Calculated properties

According to transition-state theory on HSE06-D3(BJ)//r2SCAN+rVV10, H2 adsorbed on β-Si3N4(0001) with 6.0 OH and 6.0 NH per nm², carrying the product of O-H* + Mo(PhEt)2 → O-Mo(PhEt)(PhEt·H)* (simulation cell cross-section 1.50 nm²) (remark: not checked against measurements; the reference surface relaxed to a lower form; the slab has a lower form) has a molecular desorption activation energy from the local Arrhenius slope at 250 °C of 0.00 eV, a log10(k_des/s⁻¹) for molecular desorption at 150 °C of 12.7, a log10(k_des/s⁻¹) for molecular desorption at 250 °C of 12.8, a log10(k_des/s⁻¹) for molecular desorption at 350 °C of 12.7 and a log10(k_des/s⁻¹) for molecular desorption at 450 °C of 12.7.

According to transition-state theory on optB88-vdW//r2SCAN+rVV10, bis(cyclopentadienyl)ruthenium adsorbed on W(110) + (2×1)-O(3-fold hollow) at θ = 1/2 (simulation cell cross-section 1.13 nm²) (remark: not checked against measurements) has a molecular desorption activation energy from the local Arrhenius slope at 250 °C of 0.65 eV, a log10(k_des/s⁻¹) for molecular desorption at 150 °C of 8.3, a log10(k_des/s⁻¹) for molecular desorption at 250 °C of 9.8, a log10(k_des/s⁻¹) for molecular desorption at 350 °C of 10.8 and a log10(k_des/s⁻¹) for molecular desorption at 450 °C of 11.5.

At the transition-state theory on optB88-vdW//r2SCAN+rVV10 level, bis(ethylcyclopentadienyl)ruthenium adsorbed on a full inhibitor layer of thiophene (bound by thiophene → C4H3S* + ½ H2; 4.7 per nm²), less one molecule per cell, on clean Cu(111) (simulation cell cross-section 1.48 nm²) (remark: not checked against measurements; with estimated vibrations) shows a molecular desorption activation energy from the local Arrhenius slope at 250 °C of 1.00 eV, a log10(k_des/s⁻¹) for molecular desorption at 150 °C of 6.3, a log10(k_des/s⁻¹) for molecular desorption at 250 °C of 8.6 and a log10(k_des/s⁻¹) for molecular desorption at 350 °C of 10.1.

At the transition-state theory on HSE06-D3(BJ)//r2SCAN+rVV10 level, H2 adsorbed on amorphous Ta2O5 with 4.7 OH per nm², carrying the product of O-H* + Mo(NMe2)4 → O-Mo(NMe2)3* + HNMe2 (with further changes of bonds) (simulation cell cross-section 1.27 nm²) (remark: not checked against measurements; one patch of a glass that a learned potential made; the precursor's own reaction is doubtful; the slab has a lower form) shows a molecular desorption activation energy from the local Arrhenius slope at 250 °C of 0.08 eV, a log10(k_des/s⁻¹) for molecular desorption at 150 °C of 12.6, a log10(k_des/s⁻¹) for molecular desorption at 250 °C of 12.8, a log10(k_des/s⁻¹) for molecular desorption at 350 °C of 12.9 and a log10(k_des/s⁻¹) for molecular desorption at 450 °C of 12.9.

According to transition-state theory on HSE06-D3(BJ)//r2SCAN+rVV10, MoCl5 adsorbed on a full inhibitor layer of bis(dimethylamino)dimethylsilane (bound by SiMe2(NMe2)2 + H* → SiC4H12N* + C2H7N; 2.0 per nm²), less one molecule per cell, on amorphous MoO3 slab with a surface OH density of 4.1 per nm², modeling the native oxide on molybdenum (simulation cell cross-section 1.46 nm²) (remark: not checked against measurements; it binds more strongly between the inhibitors; one patch of a glass that a learned potential made; rates may be too high at low temperature; with estimated vibrations) has a molecular desorption activation energy from the local Arrhenius slope at 400 °C of 1.37 eV, a log10(k_des/s⁻¹) for molecular desorption at 250 °C of 4.1, a log10(k_des/s⁻¹) for molecular desorption at 400 °C of 7.0 and a log10(k_des/s⁻¹) for molecular desorption at 550 °C of 8.9.

According to transition-state theory on optB88-vdW//r2SCAN+rVV10, tricarbonyl(trimethylenemethane)ruthenium adsorbed on GaN(0001) surface terminated by OH on three quarters of the top Ga and by H2O on the remaining quarter (simulation cell cross-section 1.05 nm²) (remark: not checked against measurements; the polar slab has an unscreened field; the slab has a lower form) has a molecular desorption activation energy from the local Arrhenius slope at 250 °C of 0.49 eV, a log10(k_des/s⁻¹) for molecular desorption at 150 °C of 11.1, a log10(k_des/s⁻¹) for molecular desorption at 250 °C of 12.2 and a log10(k_des/s⁻¹) for molecular desorption at 350 °C of 13.0.

At the transition-state theory on optB88-vdW//r2SCAN+rVV10 level, bis(ethylcyclopentadienyl)ruthenium adsorbed on a full inhibitor layer of (dimethylamino)trimethylsilane (bound by SiMe3(NMe2) → SiC5H14N* + ½ H2; 2.0 per nm²), less one molecule per cell, on clean Rh(111) (simulation cell cross-section 0.99 nm²) (remark: not checked against measurements; crowded by its periodic images; its electronic state is in doubt; r2SCAN+rVV10's magnetism here may be an artefact; with estimated vibrations) shows a molecular desorption activation energy from the local Arrhenius slope at 250 °C of 1.11 eV, a log10(k_des/s⁻¹) for molecular desorption at 150 °C of 5.0, a log10(k_des/s⁻¹) for molecular desorption at 250 °C of 7.5 and a log10(k_des/s⁻¹) for molecular desorption at 350 °C of 9.2.

According to transition-state theory on HSE06-D3(BJ)//r2SCAN+rVV10, MoO2Cl2 adsorbed on a full inhibitor layer of butylphosphonic acid (bound by BuPO3H2 → PC4H10O3* + H*; 2.8 per nm²), less one molecule per cell, on OH-terminated wz-CoO(0001), 5.7 bridge-bonded OH per nm², a model for cobalt's native oxide (simulation cell cross-section 1.40 nm²) (remark: not checked against measurements; with estimated vibrations) has a molecular desorption activation energy from the local Arrhenius slope at 400 °C of 2.06 eV, a log10(k_des/s⁻¹) for molecular desorption at 250 °C of -2.1, a log10(k_des/s⁻¹) for molecular desorption at 400 °C of 2.3 and a log10(k_des/s⁻¹) for molecular desorption at 550 °C of 5.1.

According to transition-state theory on r2SCAN+rVV10, trimethylgallium adsorbed on a full inhibitor layer of (dimethylamino)trimethylsilane (bound by SiMe3(NMe2) + H* → SiC3H9* + C2H7N; 2.8 per nm²) on amorphous SiO2 film surface with an areal OH density of 4.1/nm² (simulation cell cross-section 1.45 nm²) (remark: not checked against measurements; one patch of a glass that a learned potential made; the slab has a lower form; with estimated vibrations) has a molecular desorption activation energy from the local Arrhenius slope at 250 °C of 0.41 eV, a log10 A (s⁻¹), molecular desorption, 250 °C of 16.1, a log10(k_des/s⁻¹) for molecular desorption at 150 °C of 11.2, a log10(k_des/s⁻¹) for molecular desorption at 250 °C of 12.2 and a log10(k_des/s⁻¹) for molecular desorption at 350 °C of 12.8.

At the transition-state theory on r2SCAN+rVV10 level, bis(acetylacetonato)dioxomolybdenum adsorbed on a full inhibitor layer of aniline (bound by aniline + OH* → C6H6N* + H2O; 4.5 per nm²) on amorphous Al2O3 film surface with an areal OH density of 7.2/nm² (simulation cell cross-section 1.11 nm²) (remark: not checked against measurements; crowded by its periodic images; one patch of a glass that a learned potential made; the slab has a lower form; with estimated vibrations) shows a molecular desorption activation energy from the local Arrhenius slope at 250 °C of 0.72 eV, a log10 A (s⁻¹), molecular desorption, 250 °C of 18.6, a log10(k_des/s⁻¹) for molecular desorption at 150 °C of 10.0, a log10(k_des/s⁻¹) for molecular desorption at 250 °C of 11.7 and a log10(k_des/s⁻¹) for molecular desorption at 350 °C of 12.7.

According to transition-state theory on optB88-vdW//r2SCAN+rVV10, aniline adsorbed on θ-TaN(0001) with a complete NH layer occupying the sites of the next N layer (simulation cell cross-section 0.89 nm²) (remark: not checked against measurements; a structure isn't fully relaxed; its electronic state is in doubt) has a molecular desorption activation energy from the local Arrhenius slope at 250 °C of 0.56 eV, a log10(k_des/s⁻¹) for molecular desorption at 150 °C of 9.7, a log10(k_des/s⁻¹) for molecular desorption at 250 °C of 11.0, a log10(k_des/s⁻¹) for molecular desorption at 350 °C of 11.9 and a log10(k_des/s⁻¹) for molecular desorption at 450 °C of 12.5.

At the transition-state theory on r2SCAN+rVV10 level, bis(cyclopentadienyl)dimethylhafnium adsorbed on a full inhibitor layer of butanal (bound by butanal → C4H7O* + ½ H2; 3.8 per nm²) on clean Ru(0001) (simulation cell cross-section 1.57 nm²) (remark: not checked against measurements; with estimated vibrations) shows a molecular desorption activation energy from the local Arrhenius slope at 250 °C of 0.61 eV, a log10 A (s⁻¹), molecular desorption, 250 °C of 17.8, a log10(k_des/s⁻¹) for molecular desorption at 150 °C of 10.5, a log10(k_des/s⁻¹) for molecular desorption at 250 °C of 11.9 and a log10(k_des/s⁻¹) for molecular desorption at 350 °C of 12.8.

According to transition-state theory on rev-vdW-DF2//r2SCAN+rVV10, MoOCl4 adsorbed on Si(100)(2×1) saturated with one OH/H pair per dimer (all OH on one side of the row) (simulation cell cross-section 1.18 nm²) (remark: not checked against measurements; an electron probably moves on adsorption) has a molecular desorption activation energy from the local Arrhenius slope at 250 °C of 1.02 eV, a log10(k_des/s⁻¹) for molecular desorption at 150 °C of 4.8, a log10(k_des/s⁻¹) for molecular desorption at 250 °C of 7.2, a log10(k_des/s⁻¹) for molecular desorption at 350 °C of 8.7 and a log10(k_des/s⁻¹) for molecular desorption at 450 °C of 9.8.

At the transition-state theory on optB88-vdW//r2SCAN+rVV10 level, (cyclopentadienyl)tris(dimethylamido)hafnium adsorbed on a full inhibitor layer of 1-hexyne (bound by BuCCH + OH* → C6H9* + H2O; 5.0 per nm²) on amorphous HfO2 film surface with an areal OH density of 6.7/nm² (simulation cell cross-section 1.19 nm²) (remark: not checked against measurements; one patch of a glass that a learned potential made; with estimated vibrations) shows a molecular desorption activation energy from the local Arrhenius slope at 250 °C of 1.03 eV, a log10(k_des/s⁻¹) for molecular desorption at 150 °C of 6.8, a log10(k_des/s⁻¹) for molecular desorption at 250 °C of 9.2 and a log10(k_des/s⁻¹) for molecular desorption at 350 °C of 10.8.

At the transition-state theory on optB88-vdW//r2SCAN+rVV10 level, MoCl5 adsorbed on a full inhibitor layer of ethanol (bound by EtOH → C2H5O* + ½ H2; 5.4 per nm²), less one molecule per cell, on bare Co(0001) (1.47 nm² cell) (remark: not checked against measurements; the reference layer relaxed to a lower form; with estimated vibrations) shows a molecular desorption activation energy from the local Arrhenius slope at 400 °C of 2.95 eV, a log10(k_des/s⁻¹) for molecular desorption at 250 °C of -10.5, a log10(k_des/s⁻¹) for molecular desorption at 400 °C of -4.2 and a log10(k_des/s⁻¹) for molecular desorption at 550 °C of -0.2.

At the transition-state theory on r2SCAN+rVV10 level, bis(ethylcyclopentadienyl)ruthenium adsorbed on a full inhibitor layer of pyridine (bound by pyridine → pyridine*; 1.9 per nm²), less one molecule per cell, on disordered RuO2/Ru(0001) with 3.8 OH nm⁻², a stand-in for ruthenium's native oxide (simulation cell cross-section 1.57 nm²) (remark: not checked against measurements; one patch of a glass that a learned potential made; with estimated vibrations) shows a molecular desorption activation energy from the local Arrhenius slope at 250 °C of 1.31 eV, a log10 A (s⁻¹), molecular desorption, 250 °C of 18.2, a log10(k_des/s⁻¹) for molecular desorption at 150 °C of 2.6, a log10(k_des/s⁻¹) for molecular desorption at 250 °C of 5.6 and a log10(k_des/s⁻¹) for molecular desorption at 350 °C of 7.6.

According to transition-state theory on r2SCAN+rVV10, RuO4 adsorbed on a full inhibitor layer of diethyl sulfide (bound by Et2S → C2H5S* + C2H5*; 2.2 per nm²) on TiN (100), bare (simulation cell cross-section 1.78 nm²) (remark: not checked against measurements; its electronic state is in doubt; with estimated vibrations) has a molecular desorption activation energy from the local Arrhenius slope at 250 °C of 5.53 eV, a log10 A (s⁻¹), molecular desorption, 250 °C of 17.8, a log10(k_des/s⁻¹) for molecular desorption at 150 °C of -48.1, a log10(k_des/s⁻¹) for molecular desorption at 250 °C of -35.5 and a log10(k_des/s⁻¹) for molecular desorption at 350 °C of -26.9.

At the transition-state theory on optB88-vdW//r2SCAN+rVV10 level, bis(ethylcyclopentadienyl)ruthenium adsorbed on Ge(100)-(2×1), with one H on each dimer atom (1.28 nm² cell) (remark: not checked against measurements) shows a molecular desorption activation energy from the local Arrhenius slope at 250 °C of 0.76 eV, a log10(k_des/s⁻¹) for molecular desorption at 150 °C of 8.3, a log10(k_des/s⁻¹) for molecular desorption at 250 °C of 10.0, a log10(k_des/s⁻¹) for molecular desorption at 350 °C of 11.2 and a log10(k_des/s⁻¹) for molecular desorption at 450 °C of 12.0.

According to transition-state theory on HSE06-D3(BJ)//r2SCAN+rVV10, MoCl5 adsorbed on a full inhibitor layer of butanethiol (bound by BuSH + OH* → C4H9S* + H2O; 5.8 per nm²), less one molecule per cell, on OH-terminated hexagonal La2O3(0001) at a coverage of 10.0 OH nm⁻² (simulation cell cross-section 1.20 nm²) (remark: not checked against measurements; its electronic state is in doubt; the slab has a lower form; the surface has many forms, and lower ones may exist; with estimated vibrations) has a molecular desorption activation energy from the local Arrhenius slope at 400 °C of 0.63 eV, a log10(k_des/s⁻¹) for molecular desorption at 250 °C of 10.5, a log10(k_des/s⁻¹) for molecular desorption at 400 °C of 11.9 and a log10(k_des/s⁻¹) for molecular desorption at 550 °C of 12.7.

According to transition-state theory on optB88-vdW//r2SCAN+rVV10, H2O adsorbed on a full inhibitor layer of butanal (bound by butanal → C4H7O* + H*; 3.8 per nm²) on clean TiSi2(001) with the C54 structure (simulation cell cross-section 1.57 nm²) (remark: r2SCAN+rVV10 missed its lab check on layers' densities and losses; the slab has a lower form) has a molecular desorption activation energy from the local Arrhenius slope at 250 °C of 0.42 eV, a log10(k_des/s⁻¹) for molecular desorption at 150 °C of 9.4, a log10(k_des/s⁻¹) for molecular desorption at 250 °C of 10.3, a log10(k_des/s⁻¹) for molecular desorption at 350 °C of 11.0 and a log10(k_des/s⁻¹) for molecular desorption at 450 °C of 11.4.

At the transition-state theory on rev-vdW-DF2//r2SCAN+rVV10 level, bis(cyclopentadienyl)ruthenium adsorbed on Mo(110), with half a layer of O in threefold hollows (2×1) (1.12 nm² cell) (remark: not checked against measurements) shows a molecular desorption activation energy from the local Arrhenius slope at 250 °C of 0.56 eV, a log10(k_des/s⁻¹) for molecular desorption at 150 °C of 9.5, a log10(k_des/s⁻¹) for molecular desorption at 250 °C of 10.8, a log10(k_des/s⁻¹) for molecular desorption at 350 °C of 11.7 and a log10(k_des/s⁻¹) for molecular desorption at 450 °C of 12.3.

At the transition-state theory on optB88-vdW//r2SCAN+rVV10 level, MoO2Cl2 adsorbed on a full inhibitor layer of (dimethylamino)trimethylsilane (bound by SiMe3(NMe2) → SiC5H14N* + ½ H2; 1.9 per nm²), less one molecule per cell, on clean Ir(111) (simulation cell cross-section 1.59 nm²) (remark: not checked against measurements; with estimated vibrations) shows a molecular desorption activation energy from the local Arrhenius slope at 400 °C of 2.00 eV, a log10(k_des/s⁻¹) for molecular desorption at 250 °C of -1.4, a log10(k_des/s⁻¹) for molecular desorption at 400 °C of 3.0 and a log10(k_des/s⁻¹) for molecular desorption at 550 °C of 5.7.

At the transition-state theory on r2SCAN+rVV10 level, (ethylcyclopentadienyl)(pyrrolyl)ruthenium adsorbed on clean Pt(111) (simulation cell cross-section 1.07 nm²) (remark: a lower, reacted state exists; its electronic state is in doubt) shows a molecular desorption activation energy from the local Arrhenius slope at 250 °C of 2.25 eV, a log10 A (s⁻¹), molecular desorption, 250 °C of 18.5, a log10(k_des/s⁻¹) for molecular desorption at 150 °C of -8.3, a log10(k_des/s⁻¹) for molecular desorption at 250 °C of -3.2, a log10(k_des/s⁻¹) for molecular desorption at 350 °C of 0.3 and a log10(k_des/s⁻¹) for molecular desorption at 450 °C of 2.7.